Relaxed structures from a DFT study of In on Si's site near the interface of amorphous SiO2 on amorphous InGaZnO4 (model 2)

They can include metastable forms and reference structures, such as a clean host or a free molecule. Learned potentials proposed many of the starting structures, and made any amorphous part.

A periodic cell (Ga40In41O300Si69Zn40, charge -1), relaxed in HSE06:
490
Lattice="11 11 0 -11 11 0 0 0 26.7144" pbc="T T T"
In -2.651 5.686 0.039
In -2.628 16.713 0.049
O -7.458 9.077 0.122
In -0.002 9.06 0.089
O -4.043 12.432 0.141
O 6.946 12.416 0.126
In -0.004 20.056 0.061
O 3.534 9.08 0.181
Zn -1.985 12.172 0.226
Zn 9.022 12.161 0.188
O -3.777 3.903 0.524
Zn -0.282 3.524 0.615
Zn -0.283 14.535 0.645
O -3.757 14.923 0.551
O -4.258 6.874 0.741
O 6.736 6.893 0.729
O -4.176 9.446 0.899
O 6.803 9.455 0.941
Zn -5.119 11.108 0.917
O -1.259 10.572 0.996
O 9.755 10.572 0.977
Zn 5.875 11.122 0.957
Ga -8.445 10.549 1.1
Ga 2.546 10.536 1.166
Zn 2.684 18.597 1.223
Zn 2.68 7.584 1.254
O -1.217 18.873 1.342
O -1.214 7.878 1.359
O -1.501 2.405 1.735
Zn 2.35 2.595 1.71
O 3.986 6.27 1.713
O 3.982 17.288 1.713
O 1.455 9.186 1.849
O -6.757 11.036 1.795
O 4.234 11.053 1.833
O -1.491 13.41 1.778
Zn 2.345 13.578 1.765
O 1.471 20.201 1.808
O 0.989 4.088 2.027
O -1.941 5.337 2.051
O 0.996 15.087 2.058
O -1.926 16.346 2.06
O -9.352 11.882 2.151
O 1.636 11.871 2.208
Zn -0.269 6.549 2.328
In -2.492 9.249 2.273
In 8.516 9.249 2.261
Zn -0.273 17.562 2.339
Zn -0.433 0.767 2.416
Zn -0.445 11.759 2.455
In -3.1 3.433 2.584
In -5.252 6.665 2.592
In 5.755 6.668 2.581
In -3.096 14.44 2.603
O 1.51 17.855 2.936
O 1.51 6.839 2.953
O -7.483 14.357 2.973
O 3.528 14.369 2.99
In 2.871 5.278 3.205
In 2.86 16.285 3.195
O 7.479 7.652 3.45
O -4.392 13.035 3.402
O 6.607 13.031 3.394
O -3.526 7.65 3.453
Ga -6.435 10.282 3.474
Ga 4.56 10.284 3.505
O -2.071 10.825 3.548
O 8.929 10.83 3.528
O -4.236 5.08 3.64
O -4.233 16.085 3.636
Ga 1.644 19.61 3.63
Ga 1.63 8.597 3.661
O -7.461 8.778 3.728
O 3.529 8.781 3.744
In 0.091 3.637 3.829
Ga -2.497 5.99 3.795
O -4.64 10.203 3.773
O 6.355 10.206 3.792
Ga -2.494 16.998 3.803
In 0.086 14.634 3.852
Zn -6.196 13.412 4.021
Zn 4.808 13.412 4.04
O 0.154 1.658 4.213
Zn -9.086 11.842 4.257
Zn 1.905 11.843 4.311
O 0.143 12.66 4.256
O -1.844 4.06 4.369
O 4.452 6.281 4.417
O -0.919 6.704 4.406
Ga -3.641 11.677 4.431
Ga 7.366 11.677 4.423
O -1.847 15.073 4.385
O 4.449 17.277 4.421
O -0.916 17.715 4.412
O -7.138 11.636 4.509
O 3.861 11.64 4.538
O 0.914 10.02 4.64
O 0.924 21.025 4.612
O 1.546 4.665 5.082
Zn -4.114 8.69 5.118
Zn 6.889 8.689 5.117
Zn 10.092 11.115 5.132
O 1.547 15.674 5.095
Zn -0.919 11.106 5.162
Ga -5.26 16.156 5.318
Ga 5.74 16.155 5.326
Ga -7.285 7.729 5.458
Ga 3.718 7.73 5.462
O 1.787 18.798 5.538
O 1.786 7.792 5.553
O 8.625 12.348 5.644
O -6.437 14.678 5.585
O 4.566 14.678 5.604
O -2.384 12.348 5.657
O -5.969 9.017 5.973
O 5.034 9.018 5.982
Ga 2.769 3.643 6.133
In 0.244 6.361 6.11
O -4.364 6.727 6.138
O 6.637 6.728 6.127
O -2.688 9.567 6.107
O 8.314 9.572 6.1
Ga 2.771 14.651 6.147
In 0.251 17.362 6.112
O -4.835 11.964 6.253
O 6.172 11.974 6.265
O -8.661 12.838 6.261
O 2.33 12.848 6.272
In -1.988 3.251 6.382
O -3.951 4.228 6.4
In -1.985 14.249 6.394
O -3.954 15.226 6.393
Ga 1.092 9.502 6.482
In -6.687 11.06 6.521
In 4.327 11.062 6.542
Ga 1.094 20.499 6.458
O -0.005 10.994 6.936
O -0.002 21.992 6.909
O 3.95 6.694 7.034
O 3.944 17.7 7.039
O -1.455 5.318 7.084
O -1.454 16.319 7.087
Ga -3.265 5.796 7.321
O -8.306 9.889 7.266
O 2.698 9.895 7.277
Zn -3.147 11.39 7.295
Zn 7.863 11.393 7.286
Zn -4.845 13.696 7.262
Zn 6.157 13.702 7.282
Ga -3.265 16.795 7.308
Ga 0.878 1.513 7.397
O -0.143 3.032 7.374
O -0.137 8.341 7.447
Ga 0.879 12.517 7.415
O -0.146 14.032 7.395
O -0.13 19.341 7.438
Zn -5.45 7.743 7.495
Zn 5.554 7.738 7.497
Ga -1.96 8.84 7.588
Ga -1.952 19.838 7.573
O 2.799 4.137 7.888
O 2.808 15.138 7.905
O -2.96 13.282 8.132
O 8.048 13.284 8.126
O 1.037 6.106 8.164
O 1.045 17.108 8.166
O -2.793 7.393 8.347
O -2.799 18.397 8.329
Ga 2.938 5.973 8.359
Ga 2.951 16.974 8.376
Zn -0.077 4.535 8.605
O -6.602 11.612 8.589
O 4.405 11.621 8.607
Zn -0.065 15.537 8.619
O -2.643 10.12 8.788
O 8.37 10.118 8.78
Zn -7.685 13.525 8.869
Zn 3.319 13.531 8.896
O -5.617 14.073 8.985
O 5.394 14.078 9.012
O -3.843 16.266 9.046
O -3.828 5.26 9.06
O -5.589 8.747 9.051
O 5.414 8.739 9.056
O -9.363 12.477 9.073
O 1.642 12.477 9.089
Ga 0.633 7.827 9.231
In -7.468 9.7 9.175
In 3.543 9.705 9.184
Ga 0.638 18.821 9.226
O 2.54 7.747 9.542
O 2.545 18.739 9.554
Ga -2.401 2.697 9.806
O 4.132 5.764 9.802
Ga -2.316 6.186 9.825
Ga -2.406 13.693 9.813
O 4.152 16.768 9.819
Ga -2.324 17.186 9.805
Ga -5.38 15.661 9.888
Ga 5.639 15.663 9.921
O 0.471 9.577 10.047
Zn -1.2 10.573 10.039
Zn 9.818 10.571 10.028
O 0.483 20.57 10.046
O -1.519 4.39 10.128
O -1.532 15.391 10.119
O -1.047 1.506 10.171
O -0.704 7.082 10.234
O -1.051 12.509 10.188
O -0.714 18.083 10.214
In -3.996 8.954 10.309
In 7.028 8.971 10.284
In -5.727 12.345 10.389
In 5.282 12.361 10.415
Ga 0.682 1.984 10.531
Ga 0.68 12.989 10.542
O -7.304 13.633 10.843
O 1.036 3.78 10.897
O 3.704 13.648 10.873
O 1.045 14.792 10.873
Ga 3.661 7.061 11.141
O -7.551 10.55 11.055
O 3.462 10.547 11.067
O -3.671 13.131 11.079
O 7.355 13.155 11.091
O -3.154 7.129 11.186
O -3.164 18.137 11.157
Ga 3.664 18.066 11.158
O -4.936 10.634 11.286
O 6.09 10.64 11.271
O -2.315 9.726 11.522
O 8.71 9.729 11.518
Ga 2.738 3.884 11.683
In 1.542 10.096 11.744
Ga 2.732 14.899 11.702
O -5.128 15.748 11.714
O 5.935 15.752 11.741
In -9.461 10.091 11.754
Zn -0.434 4.655 11.926
O -5.73 7.866 11.868
O 5.252 7.85 11.881
Zn -0.43 15.661 11.9
O 0.903 1.085 12.105
O 0.922 12.088 12.112
O 2.974 5.655 12.249
In -1.373 18.934 12.238
In -1.376 7.943 12.254
O 2.659 8.238 12.271
O 2.995 16.665 12.265
O 2.676 19.247 12.295
In -3.415 11.384 12.44
In 7.611 11.391 12.425
Zn -4.163 14.363 12.627
In -6.646 9.629 12.749
Zn 6.925 14.39 12.671
In -4.345 17.404 12.748
O -0.258 6.3 12.832
In -4.348 6.423 12.782
In 4.351 9.614 12.759
O -0.232 17.306 12.802
Zn 1.434 7.017 13.179
Zn 1.422 18.071 13.249
O 0.274 9.049 13.292
O 0.289 20.038 13.314
O 2.62 3.39 13.45
O -4.838 12.803 13.481
O 6.197 12.815 13.457
O -0.727 14.359 13.507
O 2.557 14.438 13.472
O -2.972 15.669 13.461
O -0.667 3.434 13.621
O -2.928 4.708 13.572
O -2.863 7.569 13.838
O 2.42 10.45 13.794
O -8.59 10.481 13.796
O -2.867 18.554 13.797
In 0.957 2.089 13.893
O -2.071 11.592 13.867
O 8.933 11.655 13.864
In 0.936 13.102 13.898
O 5.571 10.466 14.149
O -5.432 10.451 14.163
In 3.466 5.061 14.275
In 3.417 16.105 14.31
O -5.758 6.241 14.406
O 5.276 6.192 14.406
Si 1.113 9.828 14.478
Si -1.884 15.004 14.483
Si 1.115 20.847 14.496
Si -1.831 4.057 14.598
Si 5.602 11.977 14.719
Si -5.409 11.955 14.75
O 0.146 11.036 15.002
O -10.864 11.059 14.988
O 2.168 6.48 15.066
O 2.149 17.529 15.134
Si -1.491 10.908 15.168
Si 9.498 10.926 15.152
O -6.853 12.512 15.232
O 4.155 12.559 15.154
O 8.988 9.421 15.332
Si -2.829 19.04 15.343
Si -2.857 8.059 15.38
O -1.985 9.403 15.407
O -2.73 13.944 15.375
O -2.687 2.98 15.457
O -6.999 8.241 15.643
O 4.022 8.215 15.586
O -1.168 15.937 15.575
O 1.647 2.462 15.729
Si -5.728 7.248 15.713
Si 5.298 7.219 15.696
O 1.425 8.879 15.738
O 1.648 13.421 15.738
O -1.137 4.967 15.77
O 6.603 8.121 15.785
O -4.424 8.16 15.793
O 1.419 19.929 15.773
Si 2.522 7.744 16.033
O -4.423 12.093 16.04
O 6.569 12.12 16.02
Si -7.832 13.4 16.138
Si 3.181 13.397 16.112
Si 2.499 18.789 16.13
O 3.9 3.965 16.151
O 3.87 14.98 16.157
O -2.143 18.116 16.435
O -2.231 7.127 16.518
O -1.838 11.733 16.5
O 9.143 11.716 16.503
Si -3.037 12.808 16.477
Si 7.957 12.801 16.497
O -5.902 6.211 16.939
O 5.063 6.22 16.944
Si -1.478 16.735 16.956
Si -1.609 5.77 17.099
Si 4.69 4.725 17.414
Si 4.653 15.742 17.428
O 2.552 7.48 17.607
O 3.262 12.88 17.623
O -7.823 12.953 17.672
O 2.56 18.609 17.706
O -4.997 14.931 17.794
O 5.929 14.888 17.829
O -0.191 16.978 17.823
O -2.615 15.992 17.875
O -2.709 4.965 17.96
O 7.918 13.343 18.013
O -3.04 13.379 17.982
O -0.442 6.165 18.146
O 0.758 0.843 18.45
O 0.861 11.725 18.381
Si -3.617 3.765 18.53
Si -3.529 14.828 18.483
O 3.704 4.762 18.662
O 3.657 15.852 18.654
Si 2.157 12.68 18.776
Si -8.96 12.809 18.805
Si 2.608 7.863 19.175
O -1.068 9.766 19.22
O 1.422 3.235 19.251
O 9.844 9.924 19.289
O 1.588 14.071 19.313
Si 2.588 19.034 19.29
O 3.04 9.381 19.455
O -7.879 9.561 19.501
Si -0.063 11.03 19.526
Si -0.131 0.141 19.631
Si -0.132 6.536 19.699
O 1.165 7.485 19.764
In -0.209 17.418 19.805
O 3.053 11.952 19.914
O 3.7 6.998 19.961
O -8.076 12.165 19.996
O 3.674 18.076 20.015
O 1.189 18.844 19.964
O -3.681 3.788 20.136
Si 3.837 5.415 20.145
O -3.61 14.88 20.093
Si 3.814 16.492 20.146
O -0.995 12.117 20.304
O -1.045 1.264 20.406
O -1.286 7.433 20.41
O 0.123 5.149 20.508
Si 2.623 10.53 20.522
Si -8.401 10.68 20.55
O -1.638 18.596 20.543
Si -1.664 8.999 20.564
O 1.024 10.481 20.602
Si -1.816 20.152 20.608
Si 1.276 4.015 20.656
O -10 10.623 20.679
O 5.302 16.3 20.689
Si 1.399 14.806 20.751
O 0.095 15.69 20.794
O -5.725 16.206 20.763
O -3.253 9.08 20.928
O 7.593 9.396 20.931
O 2.664 4.767 21.027
O 2.729 15.72 21.043
Si -4.461 15.431 21.359
Si 6.478 15.452 21.354
O 1.032 2.905 21.798
O -1.118 9.968 21.797
Si -1.515 11.585 21.751
Si 9.397 11.735 21.842
O 1.373 13.595 21.849
O 9.768 10.127 21.854
O -3.134 11.552 21.884
O 3.188 10.395 22.002
O -7.758 10.578 22.004
O 7.782 11.762 22.045
O -3.6 5.438 22.208
Si -3.692 10.036 22.195
O -5.06 14.215 22.244
O -3.637 16.465 22.246
O -5.284 9.935 22.286
Si 7.247 10.222 22.288
O 5.791 14.315 22.267
O 5.669 10.048 22.444
O -0.841 12.492 22.89
O -0.924 1.63 23
Si -6.535 10.634 23.018
Si 4.346 10.679 23.069
Si 0.518 2.327 23.201
Si 0.592 13.195 23.182
O -1.346 4.975 23.409
O -2.163 7.377 23.365
O 4.677 12.218 23.386
O -1.389 16.043 23.427
O -2.244 18.454 23.382
Si -2.716 5.852 23.489
O -6.055 12.108 23.456
Si -2.749 16.92 23.514
Si -5.64 13.646 23.618
Si 5.22 13.704 23.621
O -3.106 9.715 23.684
O 7.872 9.825 23.745
O -9.572 12.264 24.034
O 1.427 12.174 24.128
O 0.482 14.473 24.146
O 0.567 3.546 24.248
O -7 14.389 24.166
O 3.915 14.483 24.232
O 0.939 6.07 24.3
O -7.035 9.886 24.348
O 0.956 16.988 24.304
Si -2.103 8.64 24.376
O 3.883 9.988 24.444
Si -2.134 19.714 24.383
Si -0.192 4.928 24.508
Si -0.212 15.875 24.478
O 6.393 13.811 24.749
O 3.218 7.413 24.812
O -4.501 13.857 24.762
O 3.223 18.344 24.817
O -0.684 20.176 24.848
O -3.454 5.598 24.873
O -0.676 9.142 24.862
O -3.476 16.664 24.907
Si 2.072 6.423 25.396
Si -6.975 8.649 25.364
Si 4.005 8.708 25.404
Si 2.05 17.391 25.413
O -5.403 8.279 25.472
O 5.582 8.357 25.484
Si 1.235 1.311 25.653
Si 3.487 3.563 25.687
Si 1.209 12.283 25.728
O -2.822 8.148 25.777
O 8.171 8.226 25.8
Si 3.442 14.568 25.767
O 2.796 5.007 25.878
O -0.767 4.929 26.045
O -0.768 15.879 26.029
O 2.735 15.996 26.004
O -0.189 1.862 26.183
O 2.4 2.418 26.247
O -0.212 12.864 26.216
O -9.434 10.857 26.261
O 2.367 13.401 26.307
O 1.52 10.831 26.35
Si -4.632 13.901 26.376
Si 6.331 13.875 26.367
Si -4.232 8.215 26.546
O 1.327 7.169 26.616
Si 6.757 8.249 26.555
O 1.302 18.191 26.599
O -6.23 14.204 26.654
O 4.742 14.181 26.697
